Crystal, Space group, Case, Functional, Remark, Result
BaAuO2, P63/mmc, "(11-20) surface, 10.5 Å film", DFT-PBEsol, -, E_vac − EF 4.48 eV
TiZn3, -, "(0001) film, about 8 Å thick, with Pt for the outermost Zn", DFT-HSE06, -, density of states within about 0.2 eV of the Fermi energy 0.454 states/eV per atom
(11-20)-oriented Cl1 H1 Ni1 O1 surface, P6₃mc, film 8.3 angstroms in thickness, DFT-PBEsol, -, valence band maximum below the vacuum level 6.02 eV
Ba3 Ca1 O9 Rh2, P-3m1, -, DFT-PBEsol, doubtful, density of states within about 0.4 eV of the Fermi energy 0.484 states/eV per atom